When boron on the zinc site in chalcopyrite zinc silicon arsenide (1-in-8 replacement) is calculated with r2SCAN, the substitution energy E_sub is 2.50 eV.
We ran r2SCAN on monoclinic ordered In0.6Ga0.4P in C2 and found that its minimum nearest-neighbour distance is 2.364 Å.
We ran PBEsol on a neutral vacant Zn site (Va_Zn) (site 3 of 4) in trigonal Ir1 Mg3 Zn8 in P3m1 (36 atoms per supercell) and found that its density of states N(E) averaged over approximately E_F ± 0.4 eV is 0.254 states/eV per atom.
We ran MACE-MPA-0 (machine-learned potential) on the (010) surface of La3In2 in Immm (7.4 Å film) and found that its γ_surf is 0.78 J m-2.
When a sheet of NaTaBr6 in C2/m (1 layer) is calculated with HSE06+D3, the IP is 7.73 eV.
We ran HSE06 on a Zn substitutional on Ag (Zn_Ag) in monoclinic Ag1 Mo7 in C2/m (1/4 substitution) and found that its density of states N(E) averaged over approximately E_F ± 0.4 eV is 0.491 states/eV per atom.
We ran OFR2 on a neutral vacant Si site (Va_Si) (site 1 of 5) in tetragonal ordered Sn0.25Si0.75 in P-4m2 (24-atom supercell, Sn-rich conditions) (remark: doubtful: it includes the strain energy of another functional's geometry) and found that its defect formation enthalpy ΔH_f is 2.43 eV.
When monoclinic Sb2Se5 (diantimony pentaselenide) in C2/m is calculated with SevenNet-l3i5+D3(BJ) (machine-learned potential), the atomic volume is 29.8 A^3/atom.
We ran HSE06 on the orthorhombic Hg2 Mg1 Se3(100) surface in Imm2 (6.5 Å thin film) and found that its γ_surf is 0.29 J m-2.
We ran LDA on a neutral vacant Al site (Va_Al) (site 1 of 3) in orthorhombic ordered Ga0.4Al0.6As0.8Sb0.2 in Imm2 (relative to the pure elements, supercell of 30 atoms) (remark: doubtful: it includes the strain energy of another functional's geometry) and found that its defect formation enthalpy ΔH_f is 4.01 eV.
When the (100) surface of Y2ScIn2 in P4/mbm (3.9 Å film) is calculated with BEEF-vdW, the workfunction is 3.41 eV.
We ran r2SCAN on the (10-10) surface of TaAs in P63/mmc (11.6 Å film) and found that its average distance from each atom to its closest neighbor is 2.566 Å, its film thickness t from the outermost nuclear positions is 10.94 Å and its minimum nearest-neighbour distance is 2.488 Å.